Calculated properties

With PET-OMat-S (machine-learned potential), we obtain for the strontium lithium copper phosphide Sr₂LiCuP₂ (space group Pmm2) (1:1 superlattice) a shear modulus (Hill average) of 36.18 GPa, a Young's modulus (Hill average) of 87.87 GPa, a Poisson's ratio (Hill average) of 0.214, a longitudinal speed of sound in a polycrystal of 5.042 km/s, a transverse speed of sound in a polycrystal of 3.041 km/s and an elastic Debye temperature of 358.5 K.

Calculations on Sn₂In₄AgLiSr₂ (space group Amm2) (1:1 superlattice) with HSE06 yield a volume of 27.1 Å³/atom.